DFT results

According to r²SCAN, the point defect Zr_Hf (next to 10 Hf and 2 Si) in Hf₈Si (I4/mmm) (1 in 24) has a mean density of states in a window of roughly ±0.4 eV centred on E_F of 0.938 states/eV per atom.
Experiment gives undoped ZnTe (zincblende, F-43m) a band gap of 2.28 eV (300 K). According to B1WC, the point defect Mn_Zn in cubic zinc telluride (1 in 16) has a calculated largest gap near E_F of 2.111 eV, a calculated HOMO-LUMO gap of 2.111 eV, a total spin moment per cell of 5 Bohr magnetons and a largest atomic spin magnetic moment of 4.343 Bohr magnetons.